Computed values

[rev-vdW-DF2 on r2SCAN+rVV10 geometries] a-SiO_x with x = 1.5 (simulation cell: Si44O66), one triplet O2 molecule, at one cell's bottleneck, in a ring of 7 Si and 7 O atoms, centred 2.32 Å from the nearest atom of the undisturbed glass, closest contact O to O 2.50 Å (remark: not checked against measurements; the glass is a bond-switching model; the search can miss sites where the gas takes an electron or reacts): barrier to permeation (highest point of the easiest path through the glass, relative to the free gas) = 0.71 eV, barrier to diffusion (highest point of the easiest path through the glass, relative to the lowest site) = 0.94 eV
[PBE0-D3(BJ) on r2SCAN+rVV10 geometries] a-SiO2 (normal density, bond-switching model), one Cl2 molecule, at one cell's bottleneck, in a ring of 8 Si and 8 O atoms, centred 2.41 Å from the nearest atom of the undisturbed glass, closest contact Cl to O 2.65 Å (remark: not checked against measurements; the glass is a bond-switching model): barrier to permeation (highest point of the easiest path through the glass, relative to the free gas) = 1.66 eV, barrier to diffusion (highest point of the easiest path through the glass, relative to the lowest site) = 1.84 eV
[r2SCAN on r2SCAN+rVV10 geometries] a-LaAlO3, one H2 molecule, at one cell's bottleneck, in a ring of 2 Al, 2 La and 4 O atoms, centred 1.79 Å from the nearest atom of the undisturbed glass, closest contact H to O 1.81 Å (remark: not checked against measurements; a learned potential made the glass; for the intact gas, which may also react with the glass): barrier to permeation (highest point of the easiest path through the glass, relative to the free gas) = 1.29 eV, barrier to diffusion (highest point of the easiest path through the glass, relative to the lowest site) = 1.24 eV
[rev-vdW-DF2 on r2SCAN+rVV10 geometries] a-SiO_x with x = 1.75 (simulation cell: Si40O70), one NH3 molecule, at one cell's bottleneck, in a ring of 8 Si and 8 O atoms, centred 2.12 Å from the nearest atom of the undisturbed glass, closest contact H to O 2.26 Å (remark: not checked against measurements; the glass is a bond-switching model): barrier to permeation (highest point of the easiest path through the glass, relative to the free gas) = 0.75 eV, barrier to diffusion (highest point of the easiest path through the glass, relative to the lowest site) = 1.42 eV
[rev-vdW-DF2 on r2SCAN+rVV10 geometries] a-Ga2O3, one N2 molecule, at one cell's bottleneck, in a ring of 6 Ga and 6 O atoms, centred 1.78 Å from the nearest atom of the undisturbed glass, closest contact N to O 2.30 Å (remark: not checked against measurements; a learned potential made the glass; bonds of the glass change; for the intact gas, which may also react with the glass; one of the path's saddles is unconfirmed, so the barrier may be too low; a lower path may be missing): barrier to permeation (highest point of the easiest path through the glass, relative to the free gas) = 3.77 eV, barrier to diffusion (highest point of the easiest path through the glass, relative to the lowest site) = 3.42 eV
[r2SCAN+rVV10] a-Y2Si2O7, one H2O molecule, at one supercell's bottleneck, with a closest H–O contact of 1.35 Å and its centre 1.81 Å from the nearest atom of the empty host (remark: not checked against measurements; a learned potential made the glass; bonds of the glass change; for the intact gas, which may also react with the glass; the gas reacts beyond the saddle; a lower path may be missing): barrier to permeation (highest point of the easiest path through the glass, relative to the free gas) = 1.76 eV, barrier to diffusion (highest point of the easiest path through the glass, relative to the lowest site) = 2.71 eV, zero-point correction to the barrier to permeation = 0.06 eV
[r2SCAN on r2SCAN+rVV10 geometries] amorphous Al3O3N, one N2 molecule, at one cell's bottleneck, in a ring of 6 Al and 6 O atoms, centred 0.77 Å from the nearest atom of the undisturbed glass, closest contact N to Al 1.92 Å (remark: not checked against measurements; a learned potential made the glass; bonds of the glass change; for the intact gas, which may also react with the glass; a lower path may be missing): barrier to permeation (highest point of the easiest path through the glass, relative to the free gas) = 5.21 eV, barrier to diffusion (highest point of the easiest path through the glass, relative to the lowest site) = 3.81 eV
[rev-vdW-DF2 on r2SCAN+rVV10 geometries] amorphous As2Se3, one H2O molecule, at one cell's bottleneck, centred 2.18 Å from the nearest atom of the undisturbed glass, closest contact H to Se 2.28 Å (remark: not checked against measurements; a learned potential made the glass): barrier to permeation (highest point of the easiest path through the glass, relative to the free gas) = 0.02 eV, barrier to diffusion (highest point of the easiest path through the glass, relative to the lowest site) = 0.59 eV
[rev-vdW-DF2 on r2SCAN+rVV10 geometries] a-Ta2O5, one triplet O2 molecule, at one cell's bottleneck, in a ring of 6 Ta and 6 O atoms, centred 1.67 Å from the nearest atom of the undisturbed glass, closest contact O to O 2.32 Å (remark: not checked against measurements; a learned potential made the glass; bonds of the glass change; the search can miss sites where the gas takes an electron or reacts): barrier to permeation (highest point of the easiest path through the glass, relative to the free gas) = 2.14 eV, barrier to diffusion (highest point of the easiest path through the glass, relative to the lowest site) = 2.03 eV
[r2SCAN+rVV10] a-Y2O3, one H2 molecule, at one cell's bottleneck, in a ring of 4 Y and 4 O atoms, centred 1 Å from the nearest atom of the undisturbed glass, closest contact H to O 1.61 Å (remark: not checked against measurements; a learned potential made the glass; bonds of the glass change; for the intact gas, which may also react with the glass): barrier to permeation (highest point of the easiest path through the glass, relative to the free gas) = 1.53 eV, barrier to diffusion (highest point of the easiest path through the glass, relative to the lowest site) = 1.30 eV, zero-point correction to the barrier to permeation = 0.18 eV
[PBE0-D3(BJ) on r2SCAN+rVV10 geometries] a-Nb2O5, one N2 molecule, at one cell's bottleneck, in a ring of 7 Nb and 7 O atoms, centred 2 Å from the nearest atom of the undisturbed glass, closest contact N to O 2.38 Å (remark: not checked against measurements; a learned potential made the glass; bonds of the glass change; a lower path may be missing): barrier to permeation (highest point of the easiest path through the glass, relative to the free gas) = 2.27 eV
[r2SCAN on r2SCAN+rVV10 geometries] a-Al2O3, one triplet O2 molecule, at one supercell's bottleneck, with a closest O–Al contact of 2.02 Å and its centre 1.63 Å from the nearest atom of the empty host (remark: not checked against measurements; a learned potential made the glass; bonds of the glass change; the search can miss sites where the gas takes an electron or reacts; for the intact gas, which may also react with the glass; what the saddle joins is unconfirmed; the gas is partly an ion, which semilocal DFT favours; some of the gas's spin passes to the glass; the barrier is only a lower bound for its path; a lower path may be missing; the top is approximate, as no saddle converged): barrier to permeation (highest point of the easiest path through the glass, relative to the free gas) = 4.64 eV, barrier to diffusion (highest point of the easiest path through the glass, relative to the lowest site) = 3.94 eV
[r2SCAN on r2SCAN+rVV10 geometries] amorphous SiOCN with 11% H (modelled as Si40O40N18C10H14), one He atom, at one cell's bottleneck, in a ring of 8 Si, 2 C, 1 N and 5 O atoms, centred 2.14 Å from the nearest atom of the undisturbed glass, closest contact He to H 2.19 Å (remark: not checked against measurements; the glass is a bond-switching model): barrier to permeation (highest point of the easiest path through the glass, relative to the free gas) = 0.34 eV, barrier to diffusion (highest point of the easiest path through the glass, relative to the lowest site) = 0.34 eV
[rev-vdW-DF2 on r2SCAN+rVV10 geometries] a-Ta3N5, one H2 molecule, at one cell's bottleneck, in a ring of 4 Ta and 4 N atoms, centred 1.98 Å from the nearest atom of the undisturbed glass, closest contact H to N 1.89 Å (remark: not checked against measurements; a learned potential made the glass; for the intact gas, which may also react with the glass): barrier to permeation (highest point of the easiest path through the glass, relative to the free gas) = 2.03 eV, barrier to diffusion (highest point of the easiest path through the glass, relative to the lowest site) = 1.88 eV
[r2SCAN+rVV10] a-Sc2O3, one Ne atom, at one cell's bottleneck, in a ring of 5 Sc and 5 O atoms, centred 1.52 Å from the nearest atom of the undisturbed glass, closest contact Ne to Sc 2.18 Å (remark: not checked against measurements; a learned potential made the glass; bonds of the glass change; one of the path's saddles is unconfirmed, so the barrier may be too low; a lower path may be missing): barrier to permeation (highest point of the easiest path through the glass, relative to the free gas) = 2.64 eV, barrier to diffusion (highest point of the easiest path through the glass, relative to the lowest site) = 2.36 eV, zero-point correction to the barrier to permeation = 0.05 eV
[PBE0-D3(BJ) on r2SCAN+rVV10 geometries] amorphous GeS2, one H2O molecule, at one cell's bottleneck, centred 2.97 Å from the nearest atom of the undisturbed glass, closest contact H to S 2.76 Å (remark: not checked against measurements; a learned potential made the glass; what the saddle joins is unconfirmed; the top is approximate, as no saddle converged): barrier to permeation (highest point of the easiest path through the glass, relative to the free gas) = -0.14 eV, barrier to diffusion (highest point of the easiest path through the glass, relative to the lowest site) = 0.48 eV